DFT results

## bare Mo(110) surface, surface Mo atom (bonded to H and 10 Mo; level with the adsorbate-free surface's top heavy atom; one of 6 alike) beside reacted GeH4 (split into GeH (on Mo) and 3 × H (on Mo)), coverage 0.89 per nm²
r2SCAN on r2SCAN+rVV10 geometries results
remark: other products may be lower
Bader effective charge of molybdenum in the ground state: 0.08 e
q<sub>Bader</sub>(Mo) with the core hole (hole charge included): -0.36 e
spread of the Mo 3d5/2 initial-state shifts across like atoms (highest minus lowest): 0.06 eV

## interstitial Mo in amorphous W<sub>64</sub>B<sub>20</sub>N<sub>16</sub>, relaxed from the largest voids, mean over sites
r²SCAN results
remark: a learned potential made the glass
Bader charge of Mo at the saddle point of the lowest-barrier hop: 0.81 e
V<sub>Bader</sub>(Mo) at the lowest-barrier saddle point: 13.8 Å3
local magnetic moment of Mo at the transition state of the lowest-barrier jump: 0.0 Bohr magnetons
d<sub>NN</sub>(Mo) at the saddle point of the lowest-barrier hop: 1.99 Å